Y2SiSe in I41/amd / MACE-MPA-0 (machine-learned potential) / lowest optical phonon at the zone centre (negative if imaginary): 83.02 cm⁻¹
Ru6TaHf5 in Immm / PET-MAD-S 1.6 (machine-learned potential) / lowest optical phonon at the zone centre (negative if imaginary): 84.45 cm⁻¹
Bi3SbTe6 in P21/m / PBEsol / lowest optical phonon at the zone centre (negative if imaginary): 16.22 cm⁻¹
MoW2Nb3 in P4mm / PBEsol / lowest optical phonon at the zone centre (negative if imaginary): 82.86 cm⁻¹
Hg2CdSeTe2 in Cmc21 / PBEsol / lowest optical phonon at the zone centre (negative if imaginary): 20.40 cm⁻¹
Ca2MgSbBi in Cmc21 / PET-OMat-S+D3(BJ) (machine-learned potential) / lowest optical phonon at the zone centre (negative if imaginary): 39.81 cm⁻¹
NiRu3Mo2 in P-6m2 / r²SCAN (remark: doubtful) / lowest optical phonon at the zone centre (negative if imaginary): 64.05 cm⁻¹
MnFe2GeN in I4/mcm / MACE-MPA-0 (machine-learned potential) (remark: not the ground state) / lowest optical phonon at the zone centre (negative if imaginary): 66.69 cm⁻¹
Sn2Ga2In3 in C2/m / PBEsol / lowest optical phonon at the zone centre (negative if imaginary): 43.05 cm⁻¹
Pd2PtFe3 in Pmmm / PET-OMat-S (machine-learned potential) / lowest optical phonon at the zone centre (negative if imaginary): 84.61 cm⁻¹
ZrNa2TeO6 in R-3 / SevenNet-l3i5+D3(BJ) (machine-learned potential) / lowest optical phonon at the zone centre (negative if imaginary): 74.32 cm⁻¹
Al2CoHf in Cmcm / MACE-MPA-0 (machine-learned potential) / lowest optical phonon at the zone centre (negative if imaginary): 103.9 cm⁻¹
Fe6ScGe4 in R-3m / PET-OMat-S (machine-learned potential) (remark: not the ground state) / lowest optical phonon at the zone centre (negative if imaginary): 75.71 cm⁻¹
Cu4Ni in I4/mmm / PET-OMat-S (machine-learned potential) / lowest optical phonon at the zone centre (negative if imaginary): 109.6 cm⁻¹
CuAgSr in P-6m2 / PET-OMAD-S (machine-learned potential) / lowest optical phonon at the zone centre (negative if imaginary): 96.67 cm⁻¹
Ca4Pt3 in R-3m / PBEsol / lowest optical phonon at the zone centre (negative if imaginary): 55.90 cm⁻¹
Bi2SnHg in R-3m / PBEsol / lowest optical phonon at the zone centre (negative if imaginary): 55.73 cm⁻¹
ordered Ta0.5Nb0.5W2 in P-3m1 / PBEsol / lowest optical phonon at the zone centre (negative if imaginary): 147.1 cm⁻¹
YInSe3 in R3c / PBEsol / lowest optical phonon at the zone centre (negative if imaginary): 52.42 cm⁻¹
LaBS3 in P21/m / SevenNet-0 (machine-learned potential) / lowest optical phonon at the zone centre (negative if imaginary): 54.78 cm⁻¹
AuPtRhTi in I-4m2 / PET-MAD-S 1.6 (machine-learned potential) / lowest optical phonon at the zone centre (negative if imaginary): 125.7 cm⁻¹
In3SbS6 in P21/m / PBEsol / lowest optical phonon at the zone centre (negative if imaginary): 17.53 cm⁻¹
Ni2CoTi2Si4 in P3m1 / SevenNet-0 (machine-learned potential) / lowest optical phonon at the zone centre (negative if imaginary): 57.84 cm⁻¹
CuNi2Mn in I4/mmm / PET-OMat-S (machine-learned potential) / lowest optical phonon at the zone centre (negative if imaginary): 191.8 cm⁻¹